DFT results

Ga3P2As (Cm) by PBEsol+D3 -> formation energy per atom -0.3 eV per atom
NbTaLiNaO6 (R3, #146), 1 + 1 superlattice by DFT-PBE -> formation energy per atom -2.6 eV per atom
GaInPSb (P3m1, #156) by PET-MAD-S 1.6 (machine-learned potential) -> formation energy per atom -0.2 eV per atom
Ni3N (nickel nitride) (P6_322, #182) by DFT-PBEsol -> formation energy per atom -0.1 eV per atom
Al2KCsF8 (P-4m2, #115), 2 + 2 superlattice by PET-MAD-S 1.6 (machine-learned potential) -> formation energy per atom -3.5 eV per atom
TaS2 (tantalum disulfide), ultrathin sheet by rev-vdW-DF2 -> formation energy per atom -1.2 eV per atom
Zr4S4SeTe3 (Cm, #8) by DFT-r2SCAN (remark: doubtful: it includes the strain energy of another functional's geometry) -> formation energy per atom -1.5 eV per atom
TiZrSi2 (P2_1/m, #11) by DFT-r2SCAN -> formation energy per atom -0.9 eV per atom
PbCdCs2Br6 (Fm-3m, #225) by DFT-PBE (remark: doubtful: it includes the strain energy of another functional's geometry) -> formation energy per atom -1.5 eV per atom
PdAgCo2 (P-6m2, #187), 2 + 2 superlattice by DFT-PBE -> formation energy per atom 0.3 eV per atom
WSe2 (tungsten diselenide), ultrathin sheet by r²SCAN+rVV10 (remark: doubtful: it includes the strain energy of another functional's geometry) -> formation energy per atom -0.5 eV per atom
Al2SeS, ultrathin sheet by revPBE+D3(BJ) (remark: doubtful: it includes the strain energy of another functional's geometry) -> formation energy per atom -0.7 eV per atom
YLaGe4 (P6/mmm, #191), 2 + 2 superlattice by DFT-PBEsol -> formation energy per atom -0.6 eV per atom
InAlSc4N6 (Pmmm, #47), 1 + 1 superlattice by DFT (LDA) (remark: doubtful: it includes the strain energy of another functional's geometry) -> formation energy per atom -1.8 eV per atom
InS (indium monosulfide), ultrathin sheet by SevenNet-0+D3(BJ) (machine-learned potential) -> formation energy per atom -0.5 eV per atom
WNbTi2Zr2N6 (P3m1, #156), 1 + 1 superlattice by PET-MAD-S 1.6 (machine-learned potential) -> formation energy per atom -1.5 eV per atom
AgTaO3 (R-3c) by DFT-r2SCAN -> formation energy per atom -2.3 eV per atom
AlCuPt2 (P4/mmm, #123) by PET-OMAD-S (machine-learned potential) -> formation energy per atom -0.7 eV per atom
CoPdNi2Ge2Si2 (Pm), 1 + 1 superlattice by vdW-DF-C09 (remark: doubtful: it includes the strain energy of another functional's geometry) -> formation energy per atom -0.4 eV per atom
Al4SbAs3 (P3m1, #156) by MS2 (remark: doubtful: it includes the strain energy of another functional's geometry) -> formation energy per atom -0.5 eV per atom
vacancy-ordered double perovskite cesium hexachlorostannate by PET-MAD-S 1.6 (machine-learned potential) -> formation energy per atom -1.8 eV per atom
GaAlNb4C2 (P-6m2, #187), 3 + 3 superlattice by PET-OMat-S (machine-learned potential) -> formation energy per atom -0.5 eV per atom
NaLiTa2O6 (R3) by MACE-MPA-0+D3(BJ) (machine-learned potential) -> formation energy per atom -2.9 eV per atom
NbTaPSbS2 (Pm, #6), 2 + 2 superlattice by DFT-PBE -> formation energy per atom -0.6 eV per atom
ZrS2 (zirconium disulfide), ultrathin sheet by DFT (LDA) -> formation energy per atom -1.6 eV per atom
PtMnTeSe (Pma2, #28), 2 + 2 superlattice by DFT-r2SCAN (remark: doubtful: it includes the strain energy of another functional's geometry) -> formation energy per atom -0.2 eV per atom
InGaS2, sheet by r²SCAN+D3(BJ) (remark: doubtful: it includes the strain energy of another functional's geometry) -> formation energy per atom -0.7 eV per atom
WZrN2 (P-6m2, #187) by DFT-r2SCAN -> formation energy per atom -0.9 eV per atom
MgScAu6 (P-6m2), 1 + 1 superlattice by rev-vdW-DF2 (remark: doubtful: it includes the strain energy of another functional's geometry) -> formation energy per atom -0.5 eV per atom
Zn4MgHf (F-43m, #216), 1 + 1 superlattice by PET-MAD-S 1.6 (machine-learned potential) -> formation energy per atom -0.1 eV per atom
Ni2PtRuGe4 (Pm, #6) by DFT-PBEsol -> formation energy per atom -0.4 eV per atom
MoWSe2S2 (P3m1, #156), 2 + 2 superlattice by PBE+D3(BJ) -> formation energy per atom -0.8 eV per atom